Simulation summary

ZrTiSi2 [P21/m], +0.8% biaxial strain in the (001) plane by vdW-DF-C09 → mean density of states in a window of roughly ±0.2 eV centred on EF 0.300 states/eV per atom
SnGe [Cm], (001) biaxial strain, ε∥ = +1%, ε⊥ = 0 by PBE → mean density of states in a window of roughly ±0.2 eV centred on EF 0.445 states/eV per atom, strain energy 1.771 meV/atom, ⟨σ∥⟩ (tension positive) 1.289 GPa